First-principles data

Calculations on triclinic Cs7Mo3O13(10-3) surface [P-1, #2] (on: anion) with r2SCAN+U yield a ΔE_H* (anion site) of -2.68 eV.
Calculations on Aurivillius-phase Bi2W2O9 [Pbcn, #60] with DFT (r2SCAN) yield a bulk modulus B of 68 GPa.
With DFT (r2SCAN), we obtain for Hf3Au2N2 [P3m1] a density of 15.01 g/cm3, a cohesive energy of 6.18 eV per atom and a density of states at the Fermi level of 0.34 per eV per atom.
Calculations on monoclinic La2Gd4O9 [C2/m, #12] with DFT (r2SCAN) yield a volume of 14.9 Å^3/atom.
With DFT (r2SCAN), we obtain for monoclinic ZnNi2O3(O2) [C2/m, #12] a density of 5.14 g/cm3, an energy relative to the most stable decomposition products of 140 meV atom⁻¹, a cohesive energy of 4.10 eV per atom and a density of states at the Fermi level of 0.12 per eV per atom.
With r2SCAN+rVV10, we obtain for hexagonal Au3Sn [P6_3/mmc, #194] a volume of 19.0 Å^3/atom.
With r2SCAN+D4, we obtain for rhombohedral Ti3C2Bi2 [R-3m, #166] a density of 8.21 g/cm3 and a density of states at the Fermi level of 0.351 per eV per atom.
With DFT (r2SCAN), we obtain for rhombohedral KTa4C3N2 [R-3m, #166] an average surface energy of the equilibrium crystal shape of 0.97 J/m^2, a dominant facet family's share of the equilibrium crystal shape (ECS) area of 55 %, a flatness of the equilibrium crystal shape of 2.18, an elongation of the crystal's equilibrium form of 1, a particle sphericity from the Wulff construction of 0.77 and an energy of formation for a particle 5 nanometres in size of -0.691 eV per atom.